Calculated properties

## SiC (F-43m), Al migration by the vacancy mechanism, 3C, on Si's site, paired with a vacancy of Si, charge -2, unpaired electrons: 3
r2SCAN meta-GGA results
remark: The lowest form has the vacancy as far from the guest as the definition allows, so they may repel, and be kept together only by the definition; If the spin changes on the way, to 1 unpaired electrons, the barrier in r2SCAN could be as low as 3.68 eV; If the spin changes on the way, to 1 unpaired electrons, the barrier in HSE06 could be as low as 3.61 eV
migration barrier (in all three dimensions): 3.83 eV
top of the highest hop in which the guest moves: 2.80 eV